Crystal, System, Method, Remark, Result
non-crystalline In–Ga–Zn oxide with [In]:[Ga]:[Zn] = 2:1:1, "O atom (bonded to 1 In and 3 Zn; 3.29 Å from the defect) at interstitial H (charge -1; as a hydroxyl; nearest metals Zn at 2.5 Å, Zn at 2.6 Å, In at 2.6 Å, In at 2.8 Å and Ga at 2.8 Å)", DFT-r2SCAN, "not checked against measurements; a learned potential made the glass; metals trap two of the electrons, and in HSE06 such forms are almost never as stable as charge +1; includes a lasting rearrangement of the glass; without the cell's charged background, about 0.2 eV higher per unit of positive charge; with the core hole its sign may differ", initial-state O 1s binding energy relative to the average for oxygen in the defect-free film 0.32 eV; initial-state ΔBE(O 1s) vs. the same atom without the defect 0.15 eV
amorphous InGaZnO4, "O atom (neighbours Ga at 1.83 Å (which has 4 O), Ga at 1.92 Å (3 O), In at 2.18 Å (6 O); 3.03 Å from the defect) at an O vacancy holding one H (charge -1; as H on metal; the missing O was bonded to 2 Ga and 1 Zn; nearest metals Ga at 1.6 Å, Zn at 1.6 Å, Ga at 1.9 Å, Zn at 3.6 Å and Ga at 3.8 Å)", DFT-r2SCAN, "not checked against measurements; a learned potential made the glass; metals trap two of the electrons, and in HSE06 such forms are almost never as stable as charge +1; includes a lasting rearrangement of the glass; without the cell's charged background, about 0.2 eV higher per unit of positive charge; with the core hole its sign may differ", initial-state O 1s binding energy relative to the average for oxygen in the defect-free film -0.06 eV; initial-state ΔBE(O 1s) vs. the same atom without the defect -0.37 eV
non-crystalline In–Ga–Zn oxide with [In]:[Ga]:[Zn] = 1:1:2, "O atom (bonded to 1 Ga and 2 Zn; to 1 In, 1 Ga and 2 Zn without the defect; 2.88 Å from the defect) at an O vacancy holding one H (charge -1; as H on metal; the missing O was bonded to 2 In and 2 Zn; nearest metals In at 1.7 Å, Zn at 1.9 Å, Zn at 2.0 Å, Zn at 2.6 Å and Zn at 3.3 Å)", DFT-r2SCAN, "not checked against measurements; a learned potential made the glass; it may ionize in a larger cell; metals trap two of the electrons, and in HSE06 such forms are almost never as stable as charge +1; includes a lasting rearrangement of the glass; without the cell's charged background, about 0.2 eV higher per unit of positive charge; with the core hole its sign may differ", initial-state O 1s binding energy relative to the average for oxygen in the defect-free film -0.12 eV; initial-state ΔBE(O 1s) vs. the same atom without the defect -0.35 eV
a-GaZnO (Ga:Zn = 1:1), "O atom (bonded to 2 Ga and 2 Zn; 2.83 Å from the defect) at an O vacancy (charge 0; the missing O was bonded to 1 Ga and 3 Zn; nearest metals Ga at 1.6 Å, Zn at 1.8 Å, Zn at 2.5 Å, Zn at 2.7 Å and Ga at 3.6 Å)", DFT-r2SCAN, not checked against measurements; a learned potential made the glass; with the core hole its sign may differ, initial-state O 1s binding energy relative to the average for oxygen in the defect-free film -0.22 eV; initial-state ΔBE(O 1s) vs. the same atom without the defect -0.13 eV
non-crystalline In–Ga–Zn oxide with [In]:[Ga]:[Zn] = 4:2:3, "O atom (bonded to 3 In and 1 Zn; to 2 In and 1 Zn without the defect; 3.45 Å from the defect) at an O vacancy (charge +2; the missing O was bonded to 2 In and 1 Zn; nearest metals Zn at 2.0 Å, In at 2.4 Å, In at 2.6 Å, In at 3.1 Å and Zn at 3.1 Å)", DFT-r2SCAN, "not checked against measurements; a learned potential made the glass; without the cell's charged background, about 0.2 eV higher per unit of positive charge; with the core hole its sign may differ", initial-state O 1s binding energy relative to the average for oxygen in the defect-free film -0.01 eV; initial-state ΔBE(O 1s) vs. the same atom without the defect 0.15 eV
non-crystalline In–Ga–Zn oxide with [In]:[Ga]:[Zn] = 2:2:1, "O atom (bonded to 1 In and 2 Ga; 2.80 Å from the defect) at interstitial H (charge -1; as H on metal; nearest metals Zn at 1.8 Å, In at 1.8 Å, Ga at 2.5 Å, Ga at 3.1 Å and In at 3.2 Å)", DFT-r2SCAN, "not checked against measurements; a learned potential made the glass; usually not the lowest form at this charge; without the cell's charged background, about 0.2 eV higher per unit of positive charge; with the core hole its sign may differ", initial-state O 1s binding energy relative to the average for oxygen in the defect-free film -0.15 eV; initial-state ΔBE(O 1s) vs. the same atom without the defect -0.12 eV
amorphous In-Ga-Zn oxide (In:Ga:Zn = 1:3:6), "O atom (bonded to 1 In, 1 Ga and 1 Zn; to 1 In, 1 Ga and 2 Zn without the defect; 3.60 Å from the defect) at an O vacancy (charge +2; the missing O was bonded to 1 Ga and 3 Zn; nearest metals Zn at 2.2 Å, Ga at 2.5 Å, Zn at 2.6 Å, Zn at 2.7 Å and Zn at 3.4 Å)", DFT-r2SCAN, "not checked against measurements; a learned potential made the glass; without the cell's charged background, about 0.2 eV higher per unit of positive charge; with the core hole its sign may differ", initial-state O 1s binding energy relative to the average for oxygen in the defect-free film -0.32 eV; initial-state ΔBE(O 1s) vs. the same atom without the defect -0.27 eV
non-crystalline In–Ga–Zn oxide with [In]:[Ga]:[Zn] = 5:1:3, "O atom (bonded to 3 In; 1.69 Å from the defect) at interstitial H (charge +1; as a hydroxyl; nearest metals In at 2.5 Å, In at 2.5 Å, In at 3.0 Å, In at 3.0 Å and In at 3.0 Å)", DFT-r2SCAN, "not checked against measurements; a learned potential made the glass; without the cell's charged background, about 0.2 eV higher per unit of positive charge; with the core hole its sign may differ", initial-state O 1s binding energy relative to the average for oxygen in the defect-free film -0.63 eV; initial-state ΔBE(O 1s) vs. the same atom without the defect 0.21 eV
a-InGaO (In:Ga = 1:1), "O atom (bonded to 2 In and 1 Ga; 2.60 Å from the defect) at interstitial H (charge -1; as H on metal; nearest metals Ga at 1.7 Å, In at 2.0 Å, Ga at 2.7 Å, In at 3.3 Å and In at 3.3 Å)", DFT-r2SCAN, "not checked against measurements; a learned potential made the glass; usually not the lowest form at this charge; without the cell's charged background, about 0.2 eV higher per unit of positive charge; with the core hole its sign may differ", initial-state O 1s binding energy relative to the average for oxygen in the defect-free film -0.35 eV; initial-state ΔBE(O 1s) vs. the same atom without the defect -0.19 eV
a-InGaO (In:Ga = 3:1), "O atom (bonded to 3 Ga; 2.85 Å from the defect) at an O vacancy (charge 0; the missing O was bonded to 1 In and 2 Ga; nearest metals Ga at 2.0 Å, In at 2.0 Å, Ga at 2.7 Å, Ga at 3.2 Å and In at 3.5 Å)", DFT-r2SCAN, not checked against measurements; a learned potential made the glass; with the core hole its sign may differ, initial-state O 1s binding energy relative to the average for oxygen in the defect-free film -0.10 eV; initial-state ΔBE(O 1s) vs. the same atom without the defect -0.14 eV
a-GaZnO (Ga:Zn = 1:2), "O atom (bonded to 2 Ga and 1 Zn; 3.49 Å from the defect) at an O vacancy (charge +2; the missing O was bonded to 4 Zn; nearest metals Zn at 2.2 Å, Zn at 2.6 Å, Zn at 3.0 Å, Ga at 3.1 Å and Zn at 3.2 Å)", DFT-r2SCAN, "not checked against measurements; a learned potential made the glass; without the cell's charged background, about 0.2 eV higher per unit of positive charge; with the core hole its sign may differ", initial-state O 1s binding energy relative to the average for oxygen in the defect-free film -0.07 eV; initial-state ΔBE(O 1s) vs. the same atom without the defect -0.16 eV
non-crystalline In–Ga–Zn oxide with [In]:[Ga]:[Zn] = 2:3:1, "O atom (bonded to 1 Ga and 2 Zn; to 2 Ga and 1 Zn without the defect; 2.83 Å from the defect) at interstitial H (charge -1; as H on metal; nearest metals Ga at 1.5 Å, Ga at 1.9 Å, Ga at 3.1 Å, Ga at 3.6 Å and In at 3.8 Å)", DFT-r2SCAN, "not checked against measurements; a learned potential made the glass; usually not the lowest form at this charge; includes a lasting rearrangement of the glass; without the cell's charged background, about 0.2 eV higher per unit of positive charge; with the core hole its sign may differ", initial-state O 1s binding energy relative to the average for oxygen in the defect-free film -0.46 eV; initial-state ΔBE(O 1s) vs. the same atom without the defect -0.24 eV
non-crystalline In–Ga–Zn oxide with [In]:[Ga]:[Zn] = 1:2:1, "O atom (bonded to 1 In, 2 Ga and 1 Zn; 2.55 Å from the defect) at an O vacancy holding two H (charge 0; as two H on metals; the missing O was bonded to 3 In; nearest metals In at 2.1 Å, In at 2.1 Å, In at 2.1 Å, Ga at 3.2 Å and Zn at 3.7 Å)", DFT-r2SCAN, not checked against measurements; a learned potential made the glass; with the core hole its sign may differ, initial-state O 1s binding energy relative to the average for oxygen in the defect-free film 0.33 eV; initial-state ΔBE(O 1s) vs. the same atom without the defect -0.31 eV
a-InZnO (In:Zn = 1:1), "O atom (bonded to 3 In and 1 Zn; 2.50 Å from the defect) at an O vacancy (charge +2; the missing O was bonded to 4 In; nearest metals In at 2.1 Å, In at 2.3 Å, In at 2.6 Å, In at 2.7 Å and Zn at 3.0 Å)", DFT-r2SCAN, "not checked against measurements; a learned potential made the glass; includes a lasting rearrangement of the glass; without the cell's charged background, about 0.2 eV higher per unit of positive charge; with the core hole its sign may differ", initial-state O 1s binding energy relative to the average for oxygen in the defect-free film 0.25 eV; initial-state ΔBE(O 1s) vs. the same atom without the defect 0.14 eV
non-crystalline In–Ga–Zn oxide with [In]:[Ga]:[Zn] = 3:1:1, "O atom (bonded to 2 In, 1 Ga and 1 Zn; 3.28 Å from the defect) at interstitial H (charge -1; as H on metal; nearest metals Zn at 1.7 Å, In at 1.9 Å, In at 3.0 Å, In at 3.3 Å and Ga at 3.4 Å)", DFT-r2SCAN, "not checked against measurements; a learned potential made the glass; usually not the lowest form at this charge; without the cell's charged background, about 0.2 eV higher per unit of positive charge; with the core hole its sign may differ", initial-state O 1s binding energy relative to the average for oxygen in the defect-free film 0.47 eV; initial-state ΔBE(O 1s) vs. the same atom without the defect 0.00 eV
non-crystalline In–Ga–Zn oxide with [In]:[Ga]:[Zn] = 2:1:2, "O atom (bonded to 1 In and 3 Zn; 2.98 Å from the defect) at an O vacancy (charge 0; the missing O was bonded to 1 In, 1 Ga and 1 Zn; nearest metals Ga at 1.6 Å, Zn at 1.6 Å, In at 2.0 Å, In at 3.5 Å and Ga at 3.6 Å)", DFT-r2SCAN, not checked against measurements; a learned potential made the glass; with the core hole its sign may differ, initial-state O 1s binding energy relative to the average for oxygen in the defect-free film -0.32 eV; initial-state ΔBE(O 1s) vs. the same atom without the defect 0.10 eV
a-InZnO (In:Zn = 1:5), "O atom (bonded to 2 In and 2 Zn; 3.77 Å from the defect) at an O vacancy holding two H (charge +2; as one H on metal and a hydroxyl; the missing O was bonded to 1 In and 3 Zn; nearest metals Zn at 1.9 Å, Zn at 2.2 Å, In at 2.3 Å, Zn at 2.8 Å and Zn at 3.1 Å)", DFT-r2SCAN, "not checked against measurements; a learned potential made the glass; without the cell's charged background, about 0.2 eV higher per unit of positive charge; with the core hole its sign may differ", initial-state O 1s binding energy relative to the average for oxygen in the defect-free film 0.01 eV; initial-state ΔBE(O 1s) vs. the same atom without the defect 0.04 eV
a-GaZnO (Ga:Zn = 5:1), "O atom (of a hydroxyl; neighbours Ga at 2.08 Å (which has 5 O), Ga at 2.10 Å (5 O), Ga at 2.14 Å (5 O); H at 0.970 Å; 0.97 Å from the defect) at interstitial H (charge +1; as a hydroxyl; nearest metals Ga at 2.5 Å, Ga at 2.5 Å, Zn at 2.5 Å, Zn at 2.5 Å and Ga at 2.6 Å)", DFT-r2SCAN, "not checked against measurements; a learned potential made the glass; includes a lasting rearrangement of the glass; without the cell's charged background, about 0.2 eV higher per unit of positive charge; with the core hole its sign may differ", initial-state O 1s binding energy relative to the average for oxygen in the defect-free film 1.11 eV; initial-state ΔBE(O 1s) vs. the same atom without the defect 1.01 eV
amorphous In-Ga-Zn oxide (In:Ga:Zn = 3:1:2), "O atom (bonded to 4 In; to 4 In and 1 Zn without the defect; 3.76 Å from the defect) at an O vacancy (charge +2; the missing O was bonded to 3 In and 1 Ga; nearest metals Ga at 2.2 Å, In at 2.3 Å, In at 2.4 Å, In at 2.5 Å and Zn at 3.2 Å)", DFT-r2SCAN, "not checked against measurements; a learned potential made the glass; without the cell's charged background, about 0.2 eV higher per unit of positive charge; with the core hole its sign may differ", initial-state O 1s binding energy relative to the average for oxygen in the defect-free film 0.13 eV; initial-state ΔBE(O 1s) vs. the same atom without the defect 0.47 eV
amorphous form of In2O3, "O atom (neighbours In at 2.11 Å (which has 5 O), In at 2.15 Å (5 O), In at 2.27 Å (6 O), In at 2.36 Å (6 O)), melt-quench model no. 1, without defects", DFT-r2SCAN, not checked against measurements; a learned potential made the glass, initial-state O 1s binding energy relative to the average for oxygen in the defect-free film 0.12 eV
a-InGaO (In:Ga = 2:1), "O atom (bonded to 2 In and 1 Ga; 3.05 Å from the defect) at an O vacancy (charge 0; the missing O was bonded to 2 In and 1 Ga; nearest metals In at 1.7 Å, In at 1.7 Å, Ga at 2.6 Å, Ga at 3.1 Å and Ga at 3.3 Å)", DFT-r2SCAN, not checked against measurements; a learned potential made the glass; it may ionize in a larger cell; with the core hole its sign may differ, initial-state O 1s binding energy relative to the average for oxygen in the defect-free film -0.34 eV; initial-state ΔBE(O 1s) vs. the same atom without the defect 0.01 eV
non-crystalline In–Ga–Zn oxide with [In]:[Ga]:[Zn] = 5:1:6, "O atom (neighbours Ga at 1.85 Å (which has 4 O), In at 2.03 Å (5 O), In at 2.18 Å (5 O); 2.85 Å from the defect) at an O vacancy holding one H (charge +1; as H on metal; the missing O was bonded to 3 In; nearest metals In at 2.1 Å, In at 2.3 Å, In at 2.6 Å, In at 2.9 Å and In at 3.3 Å)", DFT-r2SCAN, "not checked against measurements; a learned potential made the glass; without the cell's charged background, about 0.2 eV higher per unit of positive charge; with the core hole its sign may differ", initial-state O 1s binding energy relative to the average for oxygen in the defect-free film 0.18 eV; initial-state ΔBE(O 1s) vs. the same atom without the defect 0.44 eV
a-InZnO (In:Zn = 5:1), "O atom (bonded to 3 In and 1 Zn; 3.55 Å from the defect) at an O vacancy holding two H (charge +2; as one H on metal and a hydroxyl; the missing O was bonded to 3 In; nearest metals In at 2.1 Å, In at 2.1 Å, In at 2.3 Å, In at 3.4 Å and In at 3.6 Å)", DFT-r2SCAN, "not checked against measurements; a learned potential made the glass; includes a lasting rearrangement of the glass; without the cell's charged background, about 0.2 eV higher per unit of positive charge; with the core hole its sign may differ", initial-state O 1s binding energy relative to the average for oxygen in the defect-free film 0.33 eV; initial-state ΔBE(O 1s) vs. the same atom without the defect -0.05 eV
non-crystalline In–Ga–Zn oxide with [In]:[Ga]:[Zn] = 1:3:2, "O atom (of a hydroxyl; neighbours Ga at 1.85 Å (which has 4 O), Zn at 2.12 Å (5 O); H at 0.968 Å; 0.97 Å from the defect) at interstitial H (charge +1; as a hydroxyl; nearest metals Ga at 2.4 Å, Zn at 2.5 Å, Zn at 2.8 Å, Zn at 2.9 Å and Zn at 2.9 Å)", DFT-r2SCAN, "not checked against measurements; a learned potential made the glass; without the cell's charged background, about 0.2 eV higher per unit of positive charge; with the core hole its sign may differ", initial-state O 1s binding energy relative to the average for oxygen in the defect-free film 0.80 eV; initial-state ΔBE(O 1s) vs. the same atom without the defect 1.16 eV